DFT results

We ran LDA on LaAg2Sn2 (I4/mmm) and found that its calculated energy gap is 0.00 eV.